## Bi2SbAsSe3Te3, two-dimensional structure, biaxial strain ε_∥ = +2%
GGA-PBEsol results
remark: doubtful
electron affinity: 5.1 eV

## MgSnO2, two-dimensional structure, biaxial strain ε_∥ = +2%
GGA-PBE results
electron affinity: 2.7 eV

## In2TeSe, sheet
HSE06@PBE results
remark: doubtful
electron affinity: 4.0 eV

## MoSTe, two-dimensional structure, ε_xx = +2%, other strain components zero, x ∥ shortest lattice vector
PBEsol+D3(BJ) results
remark: doubtful
electron affinity: 4.8 eV

## Mo2Re2S5Se3, two-dimensional structure
revPBE results
remark: doubtful
electron affinity: 4.0 eV

## ordered MoS0.5Se1.5, two-dimensional structure, uniaxial strain of -3% parallel to the shortest primitive vector
GGA-PBE results
remark: doubtful
electron affinity: 3.7 eV

## CrSBr, sheet, -1.2% uniaxial strain in its plane, at right angles to a shortest lattice vector
WC results
electron affinity: 5.4 eV

## GeBi2Te4, two-dimensional structure
PW91 results
electron affinity: 4.0 eV

## InSbTe3, two-dimensional structure, biaxial strain ε_∥ = +1.6%
PBE+D3(BJ) results
remark: doubtful
electron affinity: 4.9 eV

## Ga6TeSe3S2, two-dimensional structure
HSE06@PBE results
remark: doubtful
electron affinity: 3.5 eV

## ZrS2, two-dimensional structure
rev-vdW-DF2 results
electron affinity: 5.5 eV

## HfSSe, sheet
HSE06 results
electron affinity: 4.8 eV

## WO2, two-dimensional structure
LDA results
electron affinity: 5.3 eV

## BiSb3Te6, two-dimensional structure
PW91 results
electron affinity: 4.3 eV

## AlAuSe2, two-dimensional structure, biaxial strain ε_∥ = +3%
RPBE results
remark: doubtful
electron affinity: 4.7 eV

## GeSSe, two-dimensional structure
HSE06@PBE results
remark: doubtful
electron affinity: 5.4 eV

## MoWS2Se2, two-dimensional structure, biaxial strain ε_∥ = +3.2%
r2SCAN+rVV10 results
remark: doubtful
electron affinity: 4.3 eV

## Sb2S3, two-dimensional structure
HSE06 results
electron affinity: 4.5 eV

## Al2Bi2As3I3, two-dimensional structure
r²SCAN results
remark: doubtful
electron affinity: 4.1 eV

## CdZnP2S6, two-dimensional structure, biaxial strain ε_∥ = +2%
HSE06 results
electron affinity: 4.0 eV

## ordered Hf0.75Ti0.25S2, two-dimensional structure, biaxial strain ε_∥ = +1%
GGA-PBE results
electron affinity: 5.6 eV

## PbS, two-dimensional structure, in the unit cell of SnS
GGA-PBE results
electron affinity: 2.9 eV

## PtHf2S5Se, two-dimensional structure
GGA-PBE results
remark: doubtful
electron affinity: 4.8 eV

## Al4TeSeS2, sheet
HSE06@PBE results
remark: doubtful
electron affinity: 3.6 eV